1. Nb5Ru10ZnB4 [P4/m]: r²SCAN imaginary part of the interband dielectric function at 0.5 eV 23, imaginary part of the interband dielectric function at 0.75 eV 13, imaginary part of the interband dielectric function at 1 eV 13, imaginary part of the interband dielectric function at 1.25 eV 20, imaginary part of the interband dielectric function at 1.5 eV 26, imaginary part of the interband dielectric function at 2 eV 30
2. rhombohedral Ca$_3$Y$_5$S$_8$ [R-3m, #166]: r²SCAN imaginary part of the interband dielectric function at 3 eV 0.71, imaginary part of the interband dielectric function at 5 eV 3.3
3. trigonal In$_7$Sn$_2$ [P-31m, #162]: r²SCAN imaginary part of the interband dielectric function at 0.5 eV 130, imaginary part of the interband dielectric function at 0.75 eV 51, imaginary part of the interband dielectric function at 1 eV 31, imaginary part of the interband dielectric function at 1.25 eV 31, imaginary part of the interband dielectric function at 1.5 eV 35, imaginary part of the interband dielectric function at 2 eV 17
4. PdTl2 [I4/mcm]: r²SCAN imaginary part of the interband dielectric function at 0.5 eV 67, imaginary part of the interband dielectric function at 0.75 eV 75, imaginary part of the interband dielectric function at 1 eV 65, imaginary part of the interband dielectric function at 1.25 eV 47, imaginary part of the interband dielectric function at 1.5 eV 37, imaginary part of the interband dielectric function at 2 eV 16
5. orthorhombic TbZn$_3$ [Pnma, #62]: r²SCAN imaginary part of the interband dielectric function at 3 eV 16, imaginary part of the interband dielectric function at 5 eV 7.2
6. orthorhombic LaIrPtGa$_5$ [Imm2, #44]: r²SCAN imaginary part of the interband dielectric function at 3 eV 14, imaginary part of the interband dielectric function at 5 eV 8.6
7. tetragonal YScAg$_4$ [P4/mmm, #123]: r²SCAN imaginary part of the interband dielectric function at 0.5 eV 15, imaginary part of the interband dielectric function at 0.75 eV 13, imaginary part of the interband dielectric function at 1 eV 16, imaginary part of the interband dielectric function at 1.25 eV 21, imaginary part of the interband dielectric function at 1.5 eV 17, imaginary part of the interband dielectric function at 2 eV 18
8. monoclinic Ca$_4$Mg$_3$Cu$_2$ [C2/m, #12]: r²SCAN imaginary part of the interband dielectric function at 0.5 eV 110, imaginary part of the interband dielectric function at 0.75 eV 47, imaginary part of the interband dielectric function at 1 eV 21, imaginary part of the interband dielectric function at 1.25 eV 15, imaginary part of the interband dielectric function at 1.5 eV 10, imaginary part of the interband dielectric function at 2 eV 6.2
9. orthorhombic LaNb$_2$N$_3$ [Immm, #71]: r²SCAN imaginary part of the interband dielectric function at 0.5 eV 20, imaginary part of the interband dielectric function at 0.75 eV 40, imaginary part of the interband dielectric function at 1 eV 18, imaginary part of the interband dielectric function at 1.25 eV 16, imaginary part of the interband dielectric function at 1.5 eV 16, imaginary part of the interband dielectric function at 2 eV 17
10. orthorhombic MgCu$_6$Al$_6$ [Immm, #71]: r²SCAN imaginary part of the interband dielectric function at 3 eV 16, imaginary part of the interband dielectric function at 5 eV 5.6
11. Sn5TeSe4 [C2/m]: r2SCAN+rVV10 imaginary part of the interband dielectric function at 3 eV 18, imaginary part of the interband dielectric function at 5 eV 3.7
12. cubic LaPtCu$_4$ [F-43m, #216]: r²SCAN imaginary part of the interband dielectric function at 3 eV 13, imaginary part of the interband dielectric function at 5 eV 11
13. cubic Nb$_6$MnIn [Pm-3, #200]: r²SCAN imaginary part of the interband dielectric function at 3 eV 15, imaginary part of the interband dielectric function at 5 eV 10
14. tetragonal La$_2$NbIr$_4$Ge$_3$ [P-4m2, #115]: r²SCAN imaginary part of the interband dielectric function at 3 eV 18, imaginary part of the interband dielectric function at 5 eV 11
15. rhombohedral Ca$_3$Pt$_8$Au [R3m, #160]: r²SCAN imaginary part of the interband dielectric function at 0.5 eV 69, imaginary part of the interband dielectric function at 0.75 eV 54, imaginary part of the interband dielectric function at 1 eV 32, imaginary part of the interband dielectric function at 1.25 eV 37, imaginary part of the interband dielectric function at 1.5 eV 30, imaginary part of the interband dielectric function at 2 eV 19
16. tetragonal La$_2$Pd$_4$Ge$_3$Sb [P-4m2, #115]: r²SCAN imaginary part of the interband dielectric function at 3 eV 8.0, imaginary part of the interband dielectric function at 5 eV 7.9